Calculated properties

1. a-InZnO (In:Zn = 1:2), In atom (bonded to 6 O; 3.63 Å from the defect) at an O vacancy holding two H (charge +2; as one H on metal and a hydroxyl; the missing O was bonded to 2 In and 2 Zn; nearest metals Zn at 1.9 Å, In at 2.0 Å, In at 2.3 Å, Zn at 3.0 Å and Zn at 3.5 Å): DFT-r2SCAN (remark: not checked against measurements; a learned potential made the glass; without the cell's charged background, about 0.2 eV higher per unit of positive charge; with the core hole its sign may differ) initial-state In 1s binding-energy shift (relative to its element's mean in the defect-free film) -0.30 eV, initial-state In 1s binding-energy shift (relative to the same atom without the defect) 0.03 eV
2. surface of amorphous InGaZnO4, initially clean, on which O atoms at an areal density of 7.7 nm⁻² have each been replaced with 2 F, removal of one surface atom as InF3(g), 1.16 nm^2 surface supercell: HSE06//r2SCAN+rVV10 (remark: not checked against measurements; a rebuilt layer, which a real surface needn't reach; an upper bound; one patch of a glass that a learned potential made) removal energy (at the easiest site found, with any ligands taken from the surface) 4.56 eV
3. paired Sc_Al and V_N at the 180° DW on (21-30) in wz-AlN, IDB* wall with one kink per 2.5 unit cells, moving by kink propagation, q = +1, defect sites (0.333, 0.667, 0) and (0.667, 0.333, 0) in the non-polar parent cell, wall area per defect 82 Å²: PBEsol on r2SCAN+rVV10 geometries (remark: not checked against measurements) barrier for the same area of wall without the defect 0.940 eV
4. amorphous Ta2O5 with 4.7 OH per nm², reaction MoCl5 → MoCl4* + Cl* at a full inhibitor layer of acetic acid (bound by AcOH + OH* → C2H3O2* + H2O; 3.9 per nm²), less one molecule per cell,, 1.27 nm² cell, gas at 10 Pa: transition-state theory on rev-vdW-DF2//r2SCAN+rVV10 (remark: not checked against measurements; in the adsorbed product the ligand only bridges to the surface; one patch of a glass that a learned potential made; the product can fall back, so it assumes a further step that takes 1 s; the slab has a lower form; with estimated vibrations) log10 of the net rate per site in s⁻¹, ignoring competing reactions (250 °C) -7.7, log10 of the net rate per site in s⁻¹, ignoring competing reactions (400 °C) -8.4, log10 of the net rate per site in s⁻¹, ignoring competing reactions (550 °C) -9.3
5. formerly bare MgO(100) after exchanging 0.7 O per nm² for Cl at 2 Cl per O, 1.41 nm^2 surface supercell: r2SCAN+rVV10 mean Bader charge (added Cl bonded to 2 Mg) -0.89 e, mean Cl-Mg bond length (added Cl bonded to 2 Mg) 2.567 Å
6. GaN [F-43m], slip by 1/2[110] on (001), cut between adjacent atomic planes with a spacing of 1.12 Å: DFT-r2SCAN (remark: not checked against measurements) unstable stacking fault energy (also relaxed sideways) 4889 mJ/m², fraction of the slip at the energy's maximum (also relaxed sideways) 0.5
7. hydrogenated amorphous silicon carbonitride (a-SiCN:H, 21 at.% H, Si46N32C26H28 cell), one Ne atom, lowest-energy interstitial site of one cell, centre 2.21 Å from the nearest pristine host atom, shortest contact with the host Ne···H 2.22 Å: PBE0-D3(BJ) on r2SCAN+rVV10 geometries (remark: not checked against measurements; the glass is a bond-switching model) solution energy (from the free gas, negative if bound) -0.02 eV
8. wurtzite Al0.67Sc0.33N with Mg on 8.33% of the cation sites and O on 8.33% of the anion sites, stress-free, one quasi-random Al28Sc16Mg4N44O4 cell, uniform polarization reversal through the layered hexagonal structure: HSE06 on r2SCAN+rVV10 geometries (remark: not checked against measurements) switching barrier 75.7 meV per formula unit
9. β-Si3N4(0001) (6.0 OH/nm², 6.0 NH/nm²), ordered monolayer of the silanetriol C4H12O3Si (O-H* + R-Si(OH)3 → O-Si(OH)2R* + H2O, R = butyl), coverage 2 molecules nm⁻², 1 per surface cell: BEEF-vdW on rev-vdW-DF2 geometries (remark: not checked against measurements; the silanes aren't cross-linked) reaction energy per molecule (from the uncoated surface and the gas, negative if favourable) -0.83 eV
10. MoF6 + AlI3 → MoF5I + AlFI2 (gas-phase ligand exchange): transition-state theory with Eckart tunneling on PBE0-D3(BJ)//ωB97X-D3(BJ) (ωB97X-V for some structures) (remark: not checked against measurements; overstated, as the saddle lies below the reactants) log10 of the rate constant in cm³ molecule⁻¹ s⁻¹ (100 °C, high-pressure limit) -13.7, log10 of the rate constant in cm³ molecule⁻¹ s⁻¹ (200 °C, high-pressure limit) -13.9, log10 of the rate constant in cm³ molecule⁻¹ s⁻¹ (300 °C, high-pressure limit) -14.0, log10 of the rate constant in cm³ molecule⁻¹ s⁻¹ (400 °C, high-pressure limit) -14.1
11. otherwise H-covered Si(001)-2×1, with its top two layers of Ge, reaction Cl* + H* → HCl(g) (recombinative desorption) at neighbouring atoms of two dimers in one row (Ge-Cl and Ge-H), periodic surface cell, 2.36 nm²: HSE06-D3(BJ)//r2SCAN+rVV10 with a ωB97M-V cluster correction (remark: r2SCAN+rVV10 missed its lab check on barriers; the saddle may be that of another motion) activation barrier 2.11 eV, reverse barrier (from the adsorbed products) 0.01 eV, overall barrier (largest rise from any state to a later one, desorption included) 2.51 eV
12. CH2C(CH)OH adsorbate on Ru(0001): rev-vdW-DF2 (remark: this method missed its lab check) formation energy (against CH4(g), H2O(g) and H2(g)) 2.42 eV
13. α-quartz SiO2 [P3_221], (N_O + C_Si) complex, charge -1, C1 symmetry, atom: the defect's N, with 1 C and 1 Si as neighbours: DFT-r2SCAN (remark: the structure may be metastable in r2SCAN) on-site force constant (stiffest axis, with all other atoms held) 77.5 eV/Å², on-site force constant (middle axis, with all other atoms held) 15.4 eV/Å², on-site force constant (softest axis, with all other atoms held) 8.32 eV/Å²
14. a-InGaZnO (In:Ga:Zn = 4:1:1), In atom (bonded to 5 O and 1 H; to 6 O without the defect; 2.32 Å from the defect) at interstitial H (charge -1; as H on metal; nearest metals Zn at 1.7 Å, In at 2.3 Å, In at 2.4 Å, In at 2.5 Å and In at 3.0 Å): DFT-r2SCAN (remark: such values missed their lab check, which had only other elements; a learned potential made the glass; usually not the lowest form at this charge; includes a lasting rearrangement of the glass) quadrupole coupling C_Q of ¹¹⁵In 196 MHz, field-gradient asymmetry η 0.74
15. Si(100)-(2×1), with one Br on each dimer atom, one impact of a neutral 25 eV Ar atom, incident along the normal, aimed at a point 0.1 Å from the highest atom, which is Br, on a line that passes 0.10 Å from Br 2.1 Å above the top and 0.70 Å from Si at the top, slab at 0 K: r2SCAN molecular dynamics (remark: one trajectory, not a mean) kinetic energy of the atoms that stay (at the run's end, after 474 fs) 7.77 eV, gain in potential energy (at the run's end, after 474 fs) 8.76 eV, energy carried off by the damping that stands for the surrounding solid (at the run's end, after 474 fs) 4.11 eV
16. Dy-doped monoclinic Hf0.5Zr0.5O2 (P21/c) with Dy on 6.25% of cation sites and charge-compensating vacancies on 1.56% of O sites, zero stress, one Hf15Zr15Dy2O63 special quasirandom structure (SQS): DFT (LDA) (remark: not checked against measurements) mean optical permittivity 5.05
17. (11-28) twin in WC-type TaN: DFT-r2SCAN shortest N-N distance 2.56 Å, shortest N-Ta distance 2.05 Å, shortest Ta-Ta distance 2.73 Å
18. V_O in a-Ga-Zn-O (Ga:Zn = 1:2): DFT-r2SCAN (remark: a learned potential made the glass; not checked against measurements; the RPA puts such levels lower in energy) standard deviation over samples of the transition level (+2/0, between each charge's most stable site) 0.17 eV
19. clean TiN(100) surface, surface Ti atom (bonded to 5 N and H; 0.1 Å below the adsorbate-free surface's top heavy atom) beside intact adsorbed SiHMe3, surface coverage 0.86 nm⁻²: RPBE ΔSCF on r2SCAN+rVV10 geometries (remark: its lab check passed, but had no case like this) core-level Ti 2p3/2 binding-energy shift (relative to the substrate's own line) 0.03 eV
20. gas-phase reaction W(NEtMe)6 → W(NEtMe)5 + NEtMe: a collision-limit estimate on ωB97M(2)//PBE0-D3(BJ) (remark: not checked against measurements) log10 of an upper bound on the high-pressure rate constant in s⁻¹ (200 °C) -3.4, log10 of an upper bound on the high-pressure rate constant in s⁻¹ (300 °C) 1.0, log10 of an upper bound on the high-pressure rate constant in s⁻¹ (400 °C) 4.1
21. polar orthorhombic (Pca21) Hf0.5Zr0.5O2 with Si on 3.12% of the cation sites, stress-free, one quasi-random Zr16Hf15SiO64 cell, uniform polarization reversal with the polar and spacer layers swapping roles: r2SCAN+rVV10 (remark: another path to the same state is lower) volume per cation site (at the transition state) 35.30 Å³, theoretical band gap (at the transition state) 4.85 eV
22. hydrolysis of the Si–H bond of the silicon cluster model Si(SiH3)3-H in water, pure water, 3 explicit water molecules added, via the associative pathway: LC-ωPBE-D3(BJ)/SMD//B3LYP-D4 (remark: this method missed its lab check) Gibbs energy of the reactant complex relative to the separated reactants (25 °C) 21.1 kJ/mol, Gibbs energy of the intermediate relative to the separated reactants (adduct, 25 °C) 127.4 kJ/mol, Gibbs energy of the second transition state relative to the separated reactants (Si-H breaks and 2 H transfers, 25 °C) 146.7 kJ/mol, Gibbs energy of the product complex relative to the separated reactants (25 °C) -17.2 kJ/mol
23. amorphous In-Ga-Zn oxide (In:Ga:Zn = 5:1:6), O atom (neighbours Zn at 1.92 Å (which has 5 O), In at 2.04 Å (6 O), In at 2.09 Å (6 O); 3.72 Å from the defect) at interstitial H (charge -1; as H on metal; nearest metals Zn at 1.7 Å, Zn at 1.8 Å, In at 2.6 Å, In at 2.9 Å and Ga at 3.0 Å): r2SCAN ΔSCF (remark: not checked against measurements; a learned potential made the glass; usually not the lowest form at this charge; without the cell's charged background, about 0.2 eV higher per unit of positive charge) core-level O 1s binding-energy shift (relative to its element's mean in the defect-free film) -0.31 eV
24. gas-phase reaction W(CO)5(py) → W(CO)4(py) + CO, py: pyridine: ωB97M-V//PBE0-D3(BJ) (remark: this method missed its lab check) bond dissociation enthalpy at 298 K 166.2 kJ/mol, Gibbs energy of reaction at 298 K and 1 bar 118 kJ/mol, Gibbs energy of reaction at 500 K and 1 bar 83 kJ/mol, Gibbs energy of reaction at 700 K and 1 bar 49 kJ/mol